First-principles data

| Formula | Space group | System | Theory | Remark | Result |
|---|---|---|---|---|---|
| HgSeSi | P3m1, No. 156 | at 1 GPa | WC | - | density of states within about 0.2 eV of the Fermi energy 0.287 states/eV per atom; average v$_F$ 7.281 10⁵ m/s |
| CuGeZr | I4/mmm, No. 139 | - | OFR2 | - | density of states within about 0.2 eV of the Fermi energy 0.302 states/eV per atom |
| CuFSrTe | P4/nmm, No. 129 | - | r²SCAN+D3(BJ) | - | V/N 20.3 Å3/atom |
| CsB3S5 | P1 | - | rSCAN | doubtful: it includes the strain energy of another functional's geometry | ΔH$_f$ -0.77 eV/atom |
| FeLaSi | P4/nmm, No. 129 | ε$_{biax}$ = -3% in the (100) plane | HSE06 | - | density of states within about 0.2 eV of the Fermi energy 0.739 states/eV per atom; E$_{strain}$ 13.67 meV per atom; direction-averaged in-plane stress σ$_{ip}$ (positive for tension) -3.692 GPa |
| KScTe$_2$ | P6$_3$/mmc, No. 194 | - | evGW@r²SCAN | - | calculated VBM–CBM gap 2.53 eV |
| Sn3MgO4 | Amm2 | - | r²SCAN+rVV10 | - | ρ 5.402 g cm⁻³; mean NN distance 2.089 Å; a-axis length 3.830 Å; cell parameter along the b axis 7.486 Å; unit-cell edge length c 9.530 Å; mean bond length between the Mg site and its 4 nearest neighbours 1.998 Å |
| CaCdHP | P6$_3$mc, No. 186 | ε$_{biax}$ = -2% in the (0001) plane | LDA | - | conduction-band effective mass 0.44 mₑ |